First-principles data

[r2SCAN-D4/SMD//B3LYP-D4 with 12 explicit outer waters] acid dissociation [Al(C6H5O7)(H2O)3] ⇌ [Al(C6H5O7)(OH)(H2O)2]⁻ + H⁺ in water, ligand, in any protonation state: citrate (remark: the same calculation in ωB97M-V/SMD missed its lab check; the method's mean absolute error on like measurements is 2.6 log units): acid ionization constant (pK_a) at 25 °C = 5.1
[harmonic transition-state theory on optB88-vdW//rev-vdW-DF2] dissociation of adsorbed SiCl2SiCl3 into adsorbed SiCl3 and SiCl2 on Si-terminated C49 TiSi2(021) (lattice parameters a < c < b) (remark: the same calculation in rev-vdW-DF2 missed its lab check on barriers): log10(k_f/s⁻¹) at 200 °C = 5.9, log10(k_f/s⁻¹) at 300 °C = 7.1, log10(k_f/s⁻¹) at 400 °C = 8.0, log10 of the site-normalized backward rate constant in s⁻¹ at unit coverages, 300 °C = 2.4
[HSE06 on r2SCAN geometries] an extra Cd atom in organosilicate glass (SiCOH) with two methyl groups to three Si, charge 0, mean over cells' lowest sites (remark: not checked against measurements; the glass is a bond-switching model): solution energy with a gas-phase Cd atom as reference = 0.17 eV
[binary-encounter-Bethe (BEB) theory on Hartree-Fock orbitals with an ωB97M-V threshold] gaseous Ca(OH)2, name: dihydroxocalcium (remark: not checked against measurements): k_iz (Maxwellian, T_e = 2 eV) = 2.5e-16 m³/s, k_iz (Maxwellian, T_e = 3 eV) = 1.9e-15 m³/s, k_iz (Maxwellian, T_e = 5 eV) = 1.1e-14 m³/s, k_iz (Maxwellian, T_e = 10 eV) = 5.4e-14 m³/s
[DFT (r2SCAN)] fcc Rh bicrystal with an asymmetric 52.2° Σ75 boundary (3 -4 0)∥(2 -11 10) and interstitial O at the boundary, site ranked 148 of 164 from the most stable by a learned potential, 0.92 solute atoms per nm²: closest O-Rh approach = 1.98 Å, net atomic charge of the O solute from Bader analysis = -0.89 e, atomic volume of the O solute (Voronoi) = 10.7 Å3
[HSE06-D3(BJ)//r2SCAN+rVV10] hydrogen-covered silicon (001)-2×1 surface with its in-plane lattice parameter changed by +1.5%, reaction H* + H* → H2(g) (recombinative desorption) with one atom from each of two neighbouring top atoms that aren't dimerised (SiH-H and SiH-H), 2.44 nm² cell (remark: r2SCAN+rVV10 missed its lab check on barriers; a lower path may exist): reaction barrier = 2.69 eV, reverse activation barrier measured from the adsorbed final state = 2.47 eV
[PBEsol (partly with r2SCAN force constants) + T-matrix and Boltzmann transport] 4H-SiC, Ge-for-C substitution (Ge_C), 4H polytype, hexagonal (h) C site, charge +1, 1 unpaired electron, no free-carrier scattering, averaged over directions (remark: the same calculation in r2SCAN missed its lab check on dopants that give free carriers; the defect's scattering is probably a little low; leaves out scattering by the defect's spin or reorientation; rough, as its electronic state depends on the k-points; sensitive to a small gap between the defect's levels): phonon thermal conductivity at 300 K and a defect density of 1 × 10¹⁷ cm⁻³ = 420 W/(m K), κ_L at 300 K with 1 × 10¹⁸ defects/cm³ = 389 W/(m K), κ_L at 300 K with 1 × 10¹⁹ defects/cm³ = 286 W/(m K), lattice thermal conductivity at 300 K for a defect concentration of 1 × 10²⁰ cm⁻³ = 142 W/(m K)
[scalar-relativistic LDA] pair of neutral Pd and Pb atoms in vacuum, lowest electronic state found, head-on collision, by centre-of-mass energy (remark: not checked against measurements): r_min at 300 eV = 1.010 Å, r_min at 1000 eV = 0.757 Å, r_min at 3000 eV = 0.557 Å
[r2SCAN+rVV10] polar o-ZrO2 co-doped on the cation sublattice with Y (6.25%) and Ta (6.25%), (001) film at +2% biaxial strain, one quasi-random Zr28Y2Ta2O64 cell, single domain, axis 1 the long one and 3 along the polarization as counted from fluorite (remark: not checked against measurements): e33 = -2.40 C/m², e31 = -3.33 C/m², e32 = -2.32 C/m², e15 = -0.59 C/m², e24 = 0.56 C/m²
[DFT (r2SCAN)] hydrogen solute at the Σ3[1-10](112) symmetrical tilt grain boundary in body-centered cubic tungsten, one solute atom per 0.74 nm² (remark: this method missed its lab check): impurity segregation energy at the preferred site with respect to an interstitial position in bulk W (negative = exothermic) = -0.65 eV
[r2SCAN molecular dynamics] Si0.5Ge0.5(100)-2×1 passivated with one chlorine atom per dimer atom, one impact of a neutral 50 eV Ar atom, incident along the normal, aimed at a point 0.1 Å from the middle of the widest gap between the top atoms, on a line that passes 1.85 Å from Ge 1.2 Å below the top and 0.23 Å from Ge 2.5 Å below the top, slab at 0 K, depths below the host's highest atom, negative above it (remark: one trajectory, not a mean): distance from the impinging particle to its closest neighbor after 0.8 fs of simulation time = 3.72 Å, distance from the impinging particle to its closest neighbor after 5 fs of simulation time = 3.29 Å, distance from the impinging particle to its closest neighbor after 9.2 fs of simulation time = 2.94 Å, distance from the impinging particle to its closest neighbor after 13.4 fs of simulation time = 2.71 Å, distance from the impinging particle to its closest neighbor after 17.6 fs of simulation time = 2.63 Å, distance from the impinging particle to its closest neighbor after 21.9 fs of simulation time = 2.72 Å
[ωB97M-V//ωB97X-D3(BJ)] gaseous ZrS, name: zirconium monosulfide (remark: not checked against measurements): E(neutral) − E(anion) at the anion's equilibrium geometry = 1.56 eV
[PBE0-D3(BJ)] gas-phase reaction Mo(thd)3 → Mo(thd)2 + thd, thd: 2,2,6,6-tetramethyl-3,5-heptanedionato: Mo-O bond length to the leaving ligand in the reactant = 2.058 Å, sum of Wiberg-Mayer bond orders to the leaving ligand = 0.90, q_Bader(LG), reactant (LG = leaving group) = -0.70 e, electronic dissociation energy to unrelaxed fragments = 599 kJ/mol
[r2SCAN+rVV10] bare ruthenium(0001), reaction Hf(NMe2)4 → C8H23HfN4* + H* (by C-H scission; Hf(NMe2)4 = tetrakis(dimethylamido)hafnium) at a full inhibitor layer of 1,3-dimethylimidazol-2-ylidene (bound by IMe → C5H7N2* + ½ H2; 3.8 per nm²), less one molecule per cell,, 1.57 nm² cell: C–H distance of the forming or breaking bond in the activated complex = 1.56 Å, H–Ru distance of the forming or breaking bond in the activated complex = 1.64 Å, C–Ru distance of the forming or breaking bond in the activated complex = 2.40 Å
[B2GP-PLYP-D3(BJ)//ωB97X-D3(BJ)] gaseous Mo(C4H6), name: (butadiene)molybdenum (remark: not checked against measurements; a ground state's spin is unsure): vertical IP = 6.07 eV, adiabatic ionization potential = 5.79 eV, vertical electron affinity = 0.59 eV, EA (adiabatic) = 0.45 eV, E(neutral) − E(anion) at the anion's equilibrium geometry = 0.72 eV
[DD-PBE0 on HSE06 geometries] rutile TiO2, H interstitial complexed with the H interstitial (H_i–H_i), charge +1, spin 1/2, about C1 symmetry, nucleus: O with 3 Ti at 1.89 to 2.04 Å and 1 H at 2.01 Å, 2.04 Å from the atom with the most spin (remark: this charge is never the stable one): ¹⁷O isotropic hyperfine coupling constant = 5.17 MHz, ¹⁷O dipolar hyperfine coupling T (A∥ = a_iso + 2T) = -2.51 MHz, ¹⁷O quadrupolar coupling constant C_Q = -1.14 MHz, atomic spin population (Voronoi partitioning) = 0.012 electrons